Computed values

## hydroxylated wurtzite ZnO(0001), with 5.6 bridging OH per nm², ordered monolayer of the aminosilane C14H16F17NSi (O-H* + R-SiMe2(NMe2) → O-SiMe2R* + HNMe2, R = 1H,1H,2H,2H-perfluorodecyl), 2.77 molecules per nm², 1 per cell
optB88-vdW on rev-vdW-DF2 geometries results
remark: not checked against measurements; the polar slab has an unscreened field
reaction energy per molecule relative to the uncoated surface and gas-phase molecules (negative = favorable): -2.08 eV

## bare AlN(10-10), ordered monolayer of the amine C10H6F17N (R-NH2 → RNH2*, R = 1H,1H,2H,2H-perfluorodecyl), 3.24 molecules per nm², 1 per cell
r2SCAN+rVV10 on rev-vdW-DF2 geometries results
remark: not checked against measurements; protons moved, so the layer isn't quite the equation's product
reaction energy per molecule relative to the uncoated surface and gas-phase molecules (negative = favorable): -3.55 eV

## bare Ir(111), ordered monolayer of the amine C4H11N (R-NH2 → RNH2*, R = butyl), 4.49 molecules per nm², 2 per cell
BEEF-vdW on rev-vdW-DF2 geometries results
remark: not checked against measurements; a thicker slab probably binds a little more strongly
reaction energy per molecule relative to the uncoated surface and gas-phase molecules (negative = favorable): -0.88 eV

## clean palladium (111) surface, ordered monolayer of the carboxylic acid C5H10O2 (R-COOH → RCOO* + ½ H2, R = butyl), 4.36 molecules per nm², 2 per cell
BEEF-vdW on rev-vdW-DF2 geometries results
remark: not checked against measurements; r2SCAN+rVV10's magnetism here may be an artefact
reaction energy per molecule relative to the uncoated surface and gas-phase molecules (negative = favorable): -0.20 eV
work function of the surface without the monolayer: 5.47 eV

## bare tetragonal SrTiO3(001), SrO-ended, ordered monolayer of the thiol C6H6S (R-SH → RS* + H*, R = phenyl, H* on a surface anion), 2.2 molecules per nm², 2 per cell
optB88-vdW on rev-vdW-DF2 geometries results
remark: not checked against measurements
reaction energy per molecule relative to the uncoated surface and gas-phase molecules (negative = favorable): -2.32 eV

## clean TiN(100) surface, ordered monolayer of the alcohol C8H18O (R-OH → RO* + ½ H2, R = octyl), 3.74 molecules per nm², 1 per cell
r2SCAN+rVV10 on rev-vdW-DF2 geometries results
remark: not checked against measurements
reaction energy per molecule relative to the uncoated surface and gas-phase molecules (negative = favorable): -2.10 eV
work function of the surface without the monolayer: 2.79 eV

## clean platinum (111) surface, ordered monolayer of the phosphonic acid C12H24F3O3P (R-PO(OH)2 → RPO3H* + ½ H2, R = 12,12,12-trifluorododecyl), 5 molecules per nm², 1 per cell
rev-vdW-DF2 results
remark: not checked against measurements; includes a rearrangement of the surface
reaction energy per molecule relative to the uncoated surface and gas-phase molecules (negative = favorable): -1.70 eV
monolayer formation energy per unit area from the uncoated surface and the gas (negative if favourable): -8.5 eV/nm²

## bare TiC(100), ordered monolayer of the thiol C12H26S (R-SH → RS* + ½ H2, R = dodecyl), 5.36 molecules per nm², 1 per cell
rev-vdW-DF2 results
remark: not checked against measurements
reaction energy per molecule relative to the uncoated surface and gas-phase molecules (negative = favorable): -1.60 eV
monolayer formation energy per unit area from the uncoated surface and the gas (negative if favourable): -8.6 eV/nm²
work function of the surface without the monolayer: 4.66 eV

## clean GaN(10-10) surface, ordered monolayer of the thiol C10H5F17S (R-SH → RS* + H*, R = 1H,1H,2H,2H-perfluorodecyl, H* on a surface anion), 2.43 molecules per nm², 2 per cell
r2SCAN+rVV10 on rev-vdW-DF2 geometries results
remark: not checked against measurements
reaction energy per molecule relative to the uncoated surface and gas-phase molecules (negative = favorable): -3.74 eV

## clean NiAl(110) surface, ordered monolayer of the phosphonic acid C8H19O3P (R-PO(OH)2 → RPO3* + H2, R = octyl), 4.33 molecules per nm², 1 per cell
rev-vdW-DF2 results
remark: not checked against measurements
reaction energy per molecule relative to the uncoated surface and gas-phase molecules (negative = favorable): -2.75 eV
monolayer formation energy per unit area from the uncoated surface and the gas (negative if favourable): -11.9 eV/nm²
work function of the surface without the monolayer: 4.97 eV

## clean rhodium (111) surface, ordered monolayer of the thiol C11H24S (R-SH → RS* + ½ H2, R = undecyl), 4.6 molecules per nm², 2 per cell
r2SCAN+rVV10 on rev-vdW-DF2 geometries results
remark: not checked against measurements
reaction energy per molecule relative to the uncoated surface and gas-phase molecules (negative = favorable): -3.03 eV
work function of the surface without the monolayer: 5.25 eV

## bare β-Ga2O3(010), ordered monolayer of the phosphonic acid C12H27O3P (R-PO(OH)2 → RPO3H* + H*, R = dodecyl, H* on a surface anion), 4.37 molecules per nm², 3 per cell
BEEF-vdW on rev-vdW-DF2 geometries results
remark: not checked against measurements; the uncoated surface has a lower, rebuilt form; protons moved, so the layer isn't quite the equation's product
reaction energy per molecule relative to the uncoated surface and gas-phase molecules (negative = favorable): -3.42 eV

## clean RuAl(110) surface, ordered monolayer of the alkyne C12H5F17 (R-C≡CH → RCC* + ½ H2, R = 1H,1H,2H,2H-perfluorodecyl), 2.28 molecules per nm², 2 per cell
rev-vdW-DF2 results
remark: not checked against measurements; r2SCAN+rVV10's magnetism here may be an artefact
reaction energy per molecule relative to the uncoated surface and gas-phase molecules (negative = favorable): -2.80 eV
monolayer formation energy per unit area from the uncoated surface and the gas (negative if favourable): -6.4 eV/nm²
work function of the surface without the monolayer: 4.95 eV

## clean copper (100) surface, ordered monolayer of the thiol C6H5F9S (R-SH → RS* + ½ H2, R = 1H,1H,2H,2H-perfluorohexyl), 2.63 molecules per nm², 1 per cell
BEEF-vdW on rev-vdW-DF2 geometries results
remark: not checked against measurements; without the metal adatoms that real thiolates bind
reaction energy per molecule relative to the uncoated surface and gas-phase molecules (negative = favorable): -1.53 eV

## clean MgO(100) surface, ordered monolayer of the phosphonic acid C8H19O3P (R-PO(OH)2 → RPO3H* + H*, R = octyl, H* on a surface anion), 3.25 molecules per nm², 2 per cell
r2SCAN+rVV10 on rev-vdW-DF2 geometries results
remark: not checked against measurements
reaction energy per molecule relative to the uncoated surface and gas-phase molecules (negative = favorable): -3.07 eV

## clean ruthenium (0001) surface, ordered monolayer of the thiol C6HF5S (R-SH → RS* + ½ H2, R = pentafluorophenyl), 2.65 molecules per nm², 1 per cell
r2SCAN+rVV10 on rev-vdW-DF2 geometries results
remark: not checked against measurements; a ring has leant over, and binds through its carbons
reaction energy per molecule relative to the uncoated surface and gas-phase molecules (negative = favorable): -3.08 eV

## clean gold (111) surface, ordered monolayer of the phosphonic acid C11H25O3P (R-PO(OH)2 → RPO3H* + ½ H2, R = undecyl), 3.43 molecules per nm², 1 per cell
optB88-vdW on rev-vdW-DF2 geometries results
remark: not checked against measurements; without the herringbone reconstruction
reaction energy per molecule relative to the uncoated surface and gas-phase molecules (negative = favorable): -1.69 eV

## clean silver (111) surface, ordered monolayer of the alcohol C8H18O (R-OH → RO* + ½ H2, R = octyl), 4.63 molecules per nm², 1 per cell
optB88-vdW on rev-vdW-DF2 geometries results
remark: not checked against measurements
reaction energy per molecule relative to the uncoated surface and gas-phase molecules (negative = favorable): -0.71 eV

## clean titanium (0001) surface, ordered monolayer of the thiol C6H6S (R-SH → RS* + ½ H2, R = phenyl), 4.49 molecules per nm², 2 per cell
r2SCAN+rVV10 on rev-vdW-DF2 geometries results
remark: not checked against measurements; r2SCAN+rVV10's magnetism here may be an artefact; a ring has leant over, and binds through its carbons; without spin, though the layer may be magnetic
reaction energy per molecule relative to the uncoated surface and gas-phase molecules (negative = favorable): -4.20 eV

## clean aluminum (111) surface, ordered monolayer of the phosphonic acid C11H25O4P (R-PO(OH)2 → RPO3H* + ½ H2, R = 11-hydroxyundecyl), 3.63 molecules per nm², 1 per cell
BEEF-vdW on rev-vdW-DF2 geometries results
remark: not checked against measurements; a thicker slab binds a little more weakly
reaction energy per molecule relative to the uncoated surface and gas-phase molecules (negative = favorable): -2.96 eV

## pristine Ta-terminated θ-TaN (0001) surface, ordered monolayer of the thiol C18H38S (R-SH → RS* + ½ H2, R = octadecyl), 3.84 molecules per nm², 2 per cell
BEEF-vdW on rev-vdW-DF2 geometries results
remark: not checked against measurements; the uncoated surface has a lower, rebuilt form
reaction energy per molecule relative to the uncoated surface and gas-phase molecules (negative = favorable): -3.63 eV

## clean ZrN(100) surface, ordered monolayer of the phosphonic acid C12H27O3P (R-PO(OH)2 → RPO3H* + ½ H2, R = dodecyl), 4.77 molecules per nm², 1 per cell
BEEF-vdW on rev-vdW-DF2 geometries results
remark: not checked against measurements
reaction energy per molecule relative to the uncoated surface and gas-phase molecules (negative = favorable): -4.31 eV
work function of the surface without the monolayer: 2.72 eV

## bare Re(0001), ordered monolayer of the phosphonic acid C4H11O3P (R-PO(OH)2 → RPO3H* + ½ H2, R = butyl), 5.08 molecules per nm², 1 per cell
BEEF-vdW on rev-vdW-DF2 geometries results
remark: not checked against measurements
reaction energy per molecule relative to the uncoated surface and gas-phase molecules (negative = favorable): -1.85 eV
work function of the surface without the monolayer: 5.22 eV